Computed values

tetragonal ScAuAg in I4mm, tetragonal
functional: HSE06
volume: 18.5 Å³/atom

tetragonal Y2SiMoO8 in I-4, tetragonal, (001) biaxial strain, ε = +1.2%
functional: HISS+SOC
calculated band gap: 4.36 eV

trigonal ordered Cd0.2Zn0.8Te in P3m1, trigonal
functional: bond-order (force field)
remark: without LO-TO splitting
top optical phonon: 237 cm-1

tetragonal Nb2S in P4/nmm, tetragonal
functional: BEEF-vdW
volume: 17.8 Å³/atom

orthorhombic ordered Ga2S2Te0.5Se0.5 in Imm2, orthorhombic
functional: MACE-MPA-0+D3(BJ) (machine-learned potential)
volume: 25.0 Å³/atom

cubic ZrNi4Zn in F-43m, cubic
functional: LDA
energy of formation: -0.46 eV/atom

cubic SrInO3 in Pm-3m, cubic
functional: HSE06
density of states within about 0.4 eV of the Fermi level: 0.426 states/eV per atom
highest zone-centre vibration of the computed cell: 697.6 cm⁻¹

rhombohedral CaMnF6 in R-3, rhombohedral, uniaxial strain ∥ [0001]: -4.5%, transverse dimensions constant
functional: r²SCAN
remark: without LO-TO splitting
top optical phonon: 636 cm-1

luzonite-type In0.75Ga0.25As in P-43m, cubic
functional: PET-MAD-S 1.6 (machine-learned potential)
energy of formation: -0.38 eV/atom

tetragonal ZnTl2SnAs4 in I-42m, tetragonal
functional: SCAN
remark: doubtful: it includes the strain energy of another functional's geometry
energy of formation: -0.05 eV/atom

InGaB3As5 in Cm
functional: r²SCAN
mean electron mass: 0.36 m_e

tetragonal Al4Nb7Mo in I4/mmm, tetragonal
functional: r²SCAN
remark: without LO-TO splitting
top optical phonon: 321 cm-1

tetragonal ordered LiIn0.5Ga0.5Te2 in I-42m, tetragonal
functional: r2SCANh
calculated smallest direct gap: 1.708 eV

orthorhombic Ca2Au in Cmce, orthorhombic
functional: BLYP
density of states within about 0.2 eV of the Fermi level: 0.833 states/eV per atom

Ga2AlBSb4 in P3m1
functional: PBEsol
remark: without LO-TO splitting
top optical phonon: 517 cm-1

Ru3Mo3Al2 in R32
functional: r²SCAN
density: 9.229 g/cm³
mean distance to the nearest neighbour: 2.496 Å
lattice constant a: 6.913 Å
lattice constant c: 8.413 Å
mean distance from the Ru site to its 14 nearest neighbours: 2.838 Å